Simulation summary

Formula  Space group  Case  Functional  Remark  Result
Rh4PtGa5  No. 123  (1 1 0) surface plane, 6.2 Å slab  PET-OMat-S (machine-learned potential)  -  specific surface energy 1.13 J/m²
PtNi2Si3  No. 160  Sn substituting for Si (Sn_Si) (site 1 of 3), 1 of 12 replaced  PBEsol  -  ΔE_sub 0.46 eV
HfZrNbVN4  No. 1  -  PBEsol  -  formation energy from the elements -1.52 eV atom⁻¹
CdGePAs  Cc  S substituting for P, 1 in 8  PBEsol  -  ΔE_sub 0.07 eV
RuPtNi2  I-4m2  (100) surface, 3.6 Å film  HSE06  -  density of states within about 0.2 eV of the Fermi energy 0.374 states/eV per atom; spin polarisation in the vicinity of the Fermi level -12.83 %; highest spin moment of any atom 2.039 Bohr magnetons
Zr5Ni3  No. 115  -  r2SCAN  -  mean atomic volume 17.8 Å^3/atom
SrY3In2  No. 26  (1 1 0) surface plane, 9.3 Å slab  optPBE-vdW  -  density of states within about 0.2 eV of the Fermi energy 1.040 states/eV per atom
Bi2In3SbTe9  No. 8  2D sheet, 1L  HSE06+D3  -  cleavage energy 0.22 J/m²
Zr5N2  P-1  neutral Zr vacancy (site 1 of 3), 28-atom cell  PBEsol  -  density of states within about 0.4 eV of the Fermi energy 0.792 states/eV per atom
BaSiF6  R-3m  (11-20) surface, 10.8 Å film  HSE06  -  calculated band-gap energy 9.17 eV
FeCo5Al6  No. 65  neutral Al-on-Co antisite defect (Al_Co) (site 3 of 3), cell size N_atoms = 36  PBEsol  -  density of states within about 0.4 eV of the Fermi energy 0.422 states/eV per atom
YNi4ZnSn2  No. 166  (11-20) surface plane, 10.5 Å slab  PBEsol  -  specific surface energy 1.43 J/m²
Li3SbNi2O6  No. 12  (0 1 0) surface plane, 8.9 Å slab  LDA+U  -  CBM depth below vacuum 3.39 eV
Sc4Zn3Si  R-3m  neutral Si-on-Zn antisite (next to 8 Sc and 6 Zn), 32-atom cell, from the pure elements  PBEsol  -  defect formation energy -0.70 eV
TiNi2Si6  No. 164  (10-10) surface plane, 12.8 Å slab  TM  -  electron work function 4.83 eV
Cs3Rb2AuBi2  No. 166  -  PBEsol  -  hole eff. mass (directional harmonic avg.) 0.857 m0; Voigt–Reuss–Hill shear modulus 6.17 GPa; E_Hill 16.10 GPa; c11 26.27 GPa; c12 10.94 GPa
CoMnS3  No. 11  -  PBEsol  -  mean atomic volume 14.4 Å^3/atom
MgAg2GeSe4  No. 82  -  PET-OMat-S (machine-learned potential)  -  formation energy from the elements -0.47 eV atom⁻¹
Cs2MgCl4  No. 139  (1 0 0) surface plane, 5.1 Å slab  N12-SX  -  E_vac − E_VBM 6.63 eV
SrFe2NAs  Cmcm  (100) surface, 3.9 Å film  r2SCAN  -  density of states within about 0.2 eV of the Fermi energy 0.796 states/eV per atom
In3Ga3SeTe5  Cm  -  mBEEF  -  conduction-band effective mass 0.23 m0
Au6AgIn2  No. 136  (1 0 0) surface plane, 4.4 Å slab  PBEsol  -  specific surface energy 1.04 J/m²
Zr4NbGa3  No. 140  (1 0 1) surface plane, 11.7 Å slab  HSE06  -  electron work function 3.67 eV
CrFe3Ir4  I4/mmm  (100) surface, 3.7 Å film  r2SCAN+SOC  doubtful  net magnetization 1.14 μ_B/atom
Rb2ZnGe  No. 63  neutral Rb self-interstitial (Rb_i), cell size N_atoms = 32  WC  doubtful  total magnetic moment per cell 0.099 Bohr magnetons; highest spin moment of any atom 0.007 Bohr magnetons
AuZn2Ga  No. 123  -  PBEsol  -  density of states within about 0.2 eV of the Fermi energy 0.252 states/eV per atom; avg. Fermi velocity v_F 10.36 10⁵ m/s; Voigt–Reuss–Hill shear modulus 24.01 GPa; E_Hill 66.69 GPa; c11 99.80 GPa; c12 90.80 GPa
Rh3PtGa2  No. 10  neutral Rh vacancy (V_Rh) (12-fold site), cell size N_atoms = 24  r2SCAN+rVV10  -  density of states within about 0.4 eV of the Fermi energy 0.689 states/eV per atom
CrFe3Co4  No. 42  -  PET-OMat-S (machine-learned potential)  -  Voigt–Reuss–Hill shear modulus 109.8 GPa; E_Hill 252.3 GPa; maximum zone-centre vibrational frequency of the computational cell 284.0 cm^-1; ΔE_mix vs. Pmma CrCo and Pmma FeCo -8.843 meV atom⁻¹; polycrystalline Poisson's ratio ν (Hill average) 0.149; polycrystalline longitudinal sound velocity 5.522 km s⁻¹
Ba8Sr6Ir  No. 148  (11-20) surface plane, 11.4 Å slab  HSE06  doubtful: it includes the strain energy of another functional's geometry  specific surface energy 0.33 J/m²
TaCu  -  (101) surface slab, around 10 Å thick, {221} surface in the parent cubic setting, substitutional Al on the outermost Cu sites  HSE06  -  electron work function 4.73 eV
Sc3NiGa3Ge2  P31m  Pb substituting for Ge, 1 in 6  PBEsol  -  ΔE_sub 1.62 eV
In2Te  No. 12  (0 1 0) surface plane, 10.9 Å slab  HSE06  -  calculated band-gap energy 0.00 eV